formula, symmetry, case, experimental value, theory, remark, result
Al3 Ca2 Pd1, "R3̄m, rhombohedral", -, -, r2SCAN, -, resistivity from phonons at 300 K (in the basal plane) 14.83 μΩ cm; resistivity from phonons at 300 K (along c) 15.10 μΩ cm; electron-phonon coupling constant λ 0.329; electrons' mean free path at 300 K 10.19 nm
Mo1 Si4 Zr5, "P4/m, tetragonal", -, -, r2SCAN, -, resistivity from phonons at 300 K (in the basal plane) 19.02 μΩ cm; resistivity from phonons at 300 K (along c) 24.97 μΩ cm; electron-phonon coupling constant λ 0.211; electrons' mean free path at 300 K 9.950 nm
Au1 Ta1, "P4/nmm, tetragonal", 4/4 SL, -, r2SCAN, -, resistivity from phonons at 300 K (in the basal plane) 24.26 μΩ cm; resistivity from phonons at 300 K (along c) 49.78 μΩ cm; electron-phonon coupling constant λ 0.420; electrons' mean free path at 300 K 5.254 nm
Al1 O2 Pd1, "P6₃/mmc, hexagonal", -, -, r2SCAN, -, resistivity from phonons at 300 K (in the basal plane) 2.733 μΩ cm; resistivity from phonons at 300 K (along c) 58.59 μΩ cm; electron-phonon coupling constant λ 0.065; electrons' mean free path at 300 K 59.68 nm
As2 Pd2 Y1, "P3̄m1, trigonal", at the lattice parameters of YCu₂As₂, -, PBEsol, -, resistivity from phonons at 300 K (in the basal plane) 22.10 μΩ cm; resistivity from phonons at 300 K (along c) 21.50 μΩ cm; electron-phonon coupling constant λ 0.450; electrons' mean free path at 300 K 6.746 nm
Sb1 Ti1 Zr1, "I4mm, tetragonal", -, -, r2SCAN, -, resistivity from phonons at 300 K (in the basal plane) 74.27 μΩ cm; resistivity from phonons at 300 K (along c) 36.85 μΩ cm; electron-phonon coupling constant λ 0.475; electrons' mean free path at 300 K 3.014 nm
In1 Mg5, "P6̄2m, hexagonal", -, -, r2SCAN, -, resistivity from phonons at 300 K (in the basal plane) 7.813 μΩ cm; resistivity from phonons at 300 K (along c) 8.674 μΩ cm; electron-phonon coupling constant λ 0.385; electrons' mean free path at 300 K 13.45 nm
Ag1 Mg2 Y3, "P4/mmm, tetragonal", at the lattice parameters of Mg₂Sc₃Ag, -, r2SCAN, -, resistivity from phonons at 300 K (in the basal plane) 34.47 μΩ cm; resistivity from phonons at 300 K (along c) 52.97 μΩ cm; electron-phonon coupling constant λ 0.338; electrons' mean free path at 300 K 4.996 nm
Ba1 Cu3 Pd2, "P6/mmm, hexagonal", at the lattice parameters of BaNi₂Cu₃, -, r2SCAN, -, resistivity from phonons at 300 K (in the basal plane) 10.06 μΩ cm; resistivity from phonons at 300 K (along c) 10.63 μΩ cm; electron-phonon coupling constant λ 0.227; electrons' mean free path at 300 K 15.76 nm
Sc2InN, P63/mmc, on the lattice of Y2InN, -, r2SCAN, -, resistivity from phonons at 300 K (in the basal plane) 45.65 μΩ cm; resistivity from phonons at 300 K (along c) 176.3 μΩ cm; electron-phonon coupling constant λ 0.677; electrons' mean free path at 300 K 2.764 nm
Pd1 Pt1 Sn4, "P4/mmm, tetragonal", -, -, r2SCAN, -, resistivity from phonons at 300 K (in the basal plane) 13.06 μΩ cm; resistivity from phonons at 300 K (along c) 11.54 μΩ cm; electron-phonon coupling constant λ 0.370; electrons' mean free path at 300 K 12.12 nm
AlB2-type TiB2, P6/mmm, -, "resistivity = 7 μΩ cm, resistivity = 6.5 μΩ cm (single crystal, along c, 293 K)", PBEsol, doubtful: two programs disagree under PBEsol, resistivity from phonons at 300 K (in the basal plane) 5.955 μΩ cm; resistivity from phonons at 300 K (along c) 7.494 μΩ cm
ordered Hf₂Se₀.₅S₀.₅, "P6̄m2, hexagonal", -, -, r2SCAN, -, resistivity from phonons at 300 K (in the basal plane) 52.46 μΩ cm; resistivity from phonons at 300 K (along c) 115.6 μΩ cm; electron-phonon coupling constant λ 0.320; electrons' mean free path at 300 K 4.749 nm
Pd3 Pt1, "I4/mmm, tetragonal", -, -, PBEsol, -, resistivity from phonons at 300 K (in the basal plane) 10.57 μΩ cm; resistivity from phonons at 300 K (along c) 13.03 μΩ cm; electron-phonon coupling constant λ 0.395; electrons' mean free path at 300 K 5.561 nm
In1 Zr3, "P6₃/mmc, hexagonal", at the lattice parameters of Ti₃In, -, r2SCAN, -, resistivity from phonons at 300 K (in the basal plane) 63.31 μΩ cm; resistivity from phonons at 300 K (along c) 28.92 μΩ cm; electron-phonon coupling constant λ 0.373; electrons' mean free path at 300 K 6.418 nm
platinum (Pt), "Fm3̄m, cubic", "biaxial ε_∥ = +1.5%, (111) plane", "unstrained Pt (Fm-3m): resistivity = 9.8 μΩ cm (293 K, conductivity), resistivity = 10.6 μΩ cm (bulk), electron–phonon coupling constant = 0.6 (empirical, from tunnelling, Tc and specific heat)", PBEsol, -, resistivity from phonons at 300 K (in the basal plane) 8.432 μΩ cm; resistivity from phonons at 300 K (along c) 7.403 μΩ cm; electron-phonon coupling constant λ 0.547; electrons' mean free path at 300 K 5.881 nm
In1 Ru3 Y4, "P4/mmm, tetragonal", -, -, r2SCAN, -, resistivity from phonons at 300 K (in the basal plane) 16.92 μΩ cm; resistivity from phonons at 300 K (along c) 11.94 μΩ cm; electron-phonon coupling constant λ 0.246; electrons' mean free path at 300 K 10.90 nm
ZrMoIr6, P4/mmm, -, -, r2SCAN, -, resistivity from phonons at 300 K (in the basal plane) 9.738 μΩ cm; resistivity from phonons at 300 K (along c) 9.679 μΩ cm; electron-phonon coupling constant λ 0.248; electrons' mean free path at 300 K 16.14 nm
Ag1 Pt1, "P3̄m1, trigonal", -, -, r2SCAN, -, resistivity from phonons at 300 K (in the basal plane) 6.404 μΩ cm; resistivity from phonons at 300 K (along c) 7.662 μΩ cm; electron-phonon coupling constant λ 0.294; electrons' mean free path at 300 K 15.76 nm
Ir2 Mg1 Sc3, "P4/mmm, tetragonal", -, -, r2SCAN, -, resistivity from phonons at 300 K (in the basal plane) 18.02 μΩ cm; resistivity from phonons at 300 K (along c) 14.62 μΩ cm; electron-phonon coupling constant λ 0.244; electrons' mean free path at 300 K 12.71 nm
Ag1 Zn3, "I4/mmm, tetragonal", -, "Ag0.25Zn0.75 (alloy, P63/mmc): electron–phonon coupling constant = 0.312", PBEsol, -, resistivity from phonons at 300 K (in the basal plane) 6.442 μΩ cm; resistivity from phonons at 300 K (along c) 8.710 μΩ cm; electron-phonon coupling constant λ 0.392; electrons' mean free path at 300 K 14.42 nm
Ga1 Nb1 Y1, "P4/nmm, tetragonal", at the lattice parameters of YNbSi, -, r2SCAN, -, resistivity from phonons at 300 K (in the basal plane) 19.93 μΩ cm; resistivity from phonons at 300 K (along c) 73.65 μΩ cm; electron-phonon coupling constant λ 0.329; electrons' mean free path at 300 K 7.087 nm
Ge1 Si3 Ta1 W1, "P4mm, tetragonal", -, -, r2SCAN, -, resistivity from phonons at 300 K (in the basal plane) 11.59 μΩ cm; resistivity from phonons at 300 K (along c) 38.36 μΩ cm; electron-phonon coupling constant λ 0.200; electrons' mean free path at 300 K 14.92 nm
Mg3CuAl3Si2, P-62m, -, -, r2SCAN, -, resistivity from phonons at 300 K (in the basal plane) 21.27 μΩ cm; resistivity from phonons at 300 K (along c) 17.31 μΩ cm; electron-phonon coupling constant λ 0.384; electrons' mean free path at 300 K 9.583 nm
Ag2 Ca3 Pd1, "P4/mmm, tetragonal", -, -, r2SCAN, -, resistivity from phonons at 300 K (in the basal plane) 12.06 μΩ cm; resistivity from phonons at 300 K (along c) 13.34 μΩ cm; electron-phonon coupling constant λ 0.327; electrons' mean free path at 300 K 11.24 nm
Cu2 Mg1 Sr1, "P6₃/mmc, hexagonal", -, -, r2SCAN, -, resistivity from phonons at 300 K (in the basal plane) 9.490 μΩ cm; resistivity from phonons at 300 K (along c) 22.08 μΩ cm; electron-phonon coupling constant λ 0.332; electrons' mean free path at 300 K 11.41 nm
Lu2PtAl3, R-3m, -, -, r2SCAN, -, resistivity from phonons at 300 K (in the basal plane) 23.45 μΩ cm; resistivity from phonons at 300 K (along c) 16.88 μΩ cm; electron-phonon coupling constant λ 0.365; electrons' mean free path at 300 K 6.614 nm
Hf2 N2 Nb1, "R3̄m, rhombohedral", -, -, PBEsol, -, resistivity from phonons at 300 K (in the basal plane) 60.41 μΩ cm; resistivity from phonons at 300 K (along c) 22.12 μΩ cm; electron-phonon coupling constant λ 0.813; electrons' mean free path at 300 K 3.324 nm
CaNiSiGe2, I4mm, -, -, r2SCAN, -, resistivity from phonons at 300 K (in the basal plane) 16.83 μΩ cm; resistivity from phonons at 300 K (along c) 23.31 μΩ cm; electron-phonon coupling constant λ 0.448; electrons' mean free path at 300 K 8.620 nm
Ag3CuAl2, P3m1, -, -, r2SCAN, -, resistivity from phonons at 300 K (in the basal plane) 10.46 μΩ cm; electron-phonon coupling constant λ 0.363; electrons' mean free path at 300 K 13.47 nm
Ba1 Ge3 Rh1, "I4mm, tetragonal", -, -, PBEsol, -, resistivity from phonons at 300 K (in the basal plane) 26.47 μΩ cm; resistivity from phonons at 300 K (along c) 21.04 μΩ cm; electron-phonon coupling constant λ 0.333; electrons' mean free path at 300 K 9.251 nm
palladium (Pd), "Fm3̄m, cubic", "biaxial ε_∥ = -0.75%, (111) plane", "unstrained Pd (Fm-3m): resistivity = 10.8 μΩ cm (bulk value), resistivity = 10.8 μΩ cm (293 K)", PBEsol, -, resistivity from phonons at 300 K (in the basal plane) 7.537 μΩ cm; resistivity from phonons at 300 K (along c) 8.031 μΩ cm; electron-phonon coupling constant λ 0.327; electrons' mean free path at 300 K 7.873 nm